First-principles data

According to PBE+D3(BJ), a two-dimensional crystal of rhombohedral WS2 (thickness of 3 layers) has a conduction-band effective mass of 0.64 m₀.
According to DFT (PBEsol), tetragonal perovskite SrHfO3 has a conduction-band effective mass of 0.62 m₀.
At the DFT (PBE) level, Li2CO3 [P21/m] shows a conduction-band effective mass of 1.65 m₀.
According to DFT (PBE), Li4C2SO5 [C2] has a conduction-band effective mass of 1.93 m₀.
According to LAK, ordered BiSBr0.5Cl0.5 [Pmn21] has a conduction-band effective mass of 0.48 m₀.
At the PBE+D3(BJ) level, a two-dimensional crystal of GeCrTe3 [R-3] (thickness of 2 layers) (remark: doubtful: the gap is so narrow that the bands may be inverted) shows a conduction-band effective mass of 0.67 m₀.
According to DFT (PBEsol), ordered Mg0.8Zn0.1Cd0.1O [C2/m] has a conduction-band effective mass of 0.32 m₀.
At the PBEsol+D3(BJ) level, ordered Mg0.25Zn0.25Cd0.25Hg0.25Se [Pm] shows a conduction-band effective mass of 0.06 m₀.
At the DFT (PBE) level, ordered Ba1.5Sr0.5OI2 [Cm] shows a conduction-band effective mass of 0.59 m₀.
At the DFT (PBEsol) level, LiPbOI [C2/m] shows a conduction-band effective mass of 0.49 m₀.
At the DFT (PBEsol) level, half-Heusler TaFeSb [F-43m] shows a conduction-band effective mass of 0.34 m₀.
According to DFT (PBEsol), Ga3AlAs4 [Pm] has a conduction-band effective mass of 0.05 m₀.